methylated amorphous SiO2 (a model of SiOCH), with 2.8 Si-CH3 and 1.4 OH per nm², bis(cyclopentadienyl)ruthenium adsorbed on a full inhibitor layer of bis(dimethylamino)dimethylsilane (bound by SiMe2(NMe2)2 + H* → SiC4H12N* + C2H7N; 0.7 per nm²), 1.45 nm² cell / transition-state theory on r2SCAN+rVV10 (remark: not checked against measurements; one patch of a glass that a learned potential made; the slab may have a lower form; with estimated vibrations) / Arrhenius activation energy for molecular desorption (250 °C): 0.51 eV / log10 of the pre-exponential factor for molecular desorption in s⁻¹ at 250 °C: 16.3 / log10[k$_{des}$,mol (s⁻¹)] at 150 °C: 10.2 / log10[k$_{des}$,mol (s⁻¹)] at 250 °C: 11.4 / log10[k$_{des}$,mol (s⁻¹)] at 350 °C: 12.2
a-InGaZnO$_4$ (cooling rate 3 K/ps), In atom (bonded to 5 O; 2.60 Å from the defect) at interstitial H (charge +1; as a hydroxyl; nearest metals Ga at 2.4 Å, In at 2.6 Å, Zn at 2.7 Å, Zn at 2.7 Å and Ga at 2.9 Å) / HSE06 on r2SCAN geometries (remark: such values missed their lab check, which had only other elements; a learned potential made the glass) / indium-115 quadrupolar coupling C_Q: -298 MHz